Sn in place of one Si atom in the top plane of the Co/Si-terminated CoSi(100) surface by r2SCAN+rVV10 on rescaled rev-vdW-DF2 geometries (remark: the same calculation in rev-vdW-DF2 missed its lab check on pure metals; the slab may have a lower magnetic state) → segregation energy (from the like site 4.4 Å deep, negative if this site is favored) -2.31 eV
cubic Ge (Fd-3m), Ti_Ge at the (111) extrinsic stacking fault, in the q = 0 charge state by PBEsol on rescaled r2SCAN geometries (VASP) (remark: not checked against measurements) → segregation energy (on the site nearest the fault plane, negative if bound) -0.085 eV, segregation energy (on the lowest site near the fault, negative if bound) -0.137 eV
Ru (P63/mmc), Sc on Ru's site at the I2 stacking fault on (0001) by RPBE on r2SCAN geometries (remark: not checked against measurements) → segregation energy (on the site nearest the fault plane, negative if bound) -0.555 eV
cubic AlP (F-43m), substitutional Si on the Al site at the (111) intrinsic stacking fault, in the q = +1 charge state by PBEsol on rescaled r2SCAN geometries (VASP) (remark: not checked against measurements; uncertain by about 0.005 eV from the potential step across the fault) → segregation energy (on the site nearest the fault plane, negative if bound, from the side of the polar fault on which the guest's energy is lower) 0.054 eV, segregation energy (on the lowest site near the fault, negative if bound, from the side of the polar fault on which the guest's energy is lower) 0.011 eV